DFT results

r2SCAN run on Sc3Pd5In (P63/mcm) finished: density of electronic states at ε_F = 0.45 per eV per atom
r2SCAN run on TaNb2Ru3 (Pmma) finished: density of electronic states at ε_F = 0.34 per eV per atom
r2SCAN run on Ta3W intermetallic (Cmcm) finished: density of electronic states at ε_F = 0.89 per eV per atom
r2SCAN run on Y2Pd2Sn (P4/mbm) finished: density of electronic states at ε_F = 0.50 per eV per atom
r2SCAN run on Zr3NiAl3Si2 (zirconium nickel aluminum silicide) (P-62m) finished: density of electronic states at ε_F = 0.56 per eV per atom
r2SCAN run on LaCu4As3 (lanthanum copper arsenide) (P4/mmm) finished: density of electronic states at ε_F = 0.35 per eV per atom
r2SCAN run on La3Co7Pd2 intermetallic (R-3m) finished: density of electronic states at ε_F = 0.32 per eV per atom
r2SCAN run on RhPt3Zn4 intermetallic (P4/mmm) finished: density of electronic states at ε_F = 0.19 per eV per atom
r2SCAN run on ScTaNb4 intermetallic (P-1) finished: density of electronic states at ε_F = 1.19 per eV per atom
r2SCAN run on Pd4Si (palladium silicide) (Cmmm) finished: density of electronic states at ε_F = 0.37 per eV per atom
r2SCAN run on Sr2Ir3PdAs4 (P-4m2) finished: density of electronic states at ε_F = 0.41 per eV per atom
r2SCAN+rVV10 run on Cu3SbTe4 (Pmn21) finished: density of electronic states at ε_F = 0.39 per eV per atom